The reaction RuCpEt(CO)2 → Ru(C5H5)(CO)2* + Et* (RuCpEt(CO)2 = dicarbonyl(cyclopentadienyl)(ethyl)ruthenium) at a full inhibitor layer of aniline (bound by aniline → C6H6N* + ½ H2; 4.5 per nm²), less one molecule per cell, on TiN (100), bare (lateral cell area 1.78 nm², under 10 Pa of gas) was studied in transition-state theory on rev-vdW-DF2//r2SCAN+rVV10 (remark: not checked against measurements; with estimated vibrations), where its Arrhenius activation energy of the reaction from the adsorbed state (250 °C) equals 1.47 eV, its log10 of the rate constant of the reaction from the adsorbed state in s⁻¹ (250 °C) equals 0.7, its log10 of the reverse rate constant in s⁻¹ (250 °C) equals 11.2 and its log10 of the forward rate per site in s⁻¹, ignoring the reverse reaction (250 °C) equals -8.4.
The reaction O-[C3H9Si]* + Ru(EtCp)2 → O-Ru(EtCp)* + [C3H9Si]EtCp (Ru(EtCp)2 = bis(ethylcyclopentadienyl)ruthenium) at a full inhibitor layer of (dimethylamino)trimethylsilane (bound by SiMe3(NMe2) + H* → SiC3H9* + C2H7N; 3.1 per nm²), less one molecule per cell, on HfO2(-111) (monoclinic, hydroxylated, terminal OH 2.3/nm², bridging OH 2.3/nm²) (lateral cell area 1.31 nm², under 10 Pa of gas) was studied in transition-state theory on rev-vdW-DF2//r2SCAN+rVV10 (remark: not checked against measurements; from a constrained structure, not a true saddle; the reference layer relaxed to a lower form; with estimated vibrations), where its log10 of the rate constant of the reaction from the adsorbed state in s⁻¹ (250 °C) equals -27.9.
The reaction [C7H5O2]* + HfCl4 → Cl* + [C7H5O2]HfCl3 at a full inhibitor layer of benzoic acid (bound by PhCOOH + OH* → C7H5O2* + H2O; 3.4 per nm²) on amorphous SiO2 with 4.1 OH per nm² (1.45 nm² cell, gas at 10 Pa) was studied in transition-state theory on ωB97M-V//r2SCAN+rVV10 (remark: not checked against measurements; an unconfirmed saddle; one patch of a glass that a learned potential made; the slab has a lower form; with estimated vibrations), where its log10 of the net rate per site in s⁻¹, ignoring competing reactions (150 °C) equals -3.6, its log10 of the net rate per site in s⁻¹, ignoring competing reactions (250 °C) equals -2.9 and its log10 of the net rate per site in s⁻¹, ignoring competing reactions (350 °C) equals -2.6.
Within transition-state theory on r2SCAN+rVV10, the reaction HfCl4 → HfCl3* + Cl* at a full inhibitor layer of (dimethylamino)trimethylsilane (bound by SiMe3(NMe2) → SiC3H9* + C2H6N*; 1.1 per nm²) on Ru(0001)-(2×2)-O (0.25 ML, hcp sites) (lateral cell area 1.76 nm², under 10 Pa of gas) (remark: not checked against measurements; the product can fall back, so it assumes a further step that takes 1 s; with estimated vibrations) is found to have a log10 of the net rate per site in s⁻¹, ignoring competing reactions (150 °C) of -3.0, a log10 of the net rate per site in s⁻¹, ignoring competing reactions (250 °C) of -2.3 and a log10 of the net rate per site in s⁻¹, ignoring competing reactions (350 °C) of -1.9.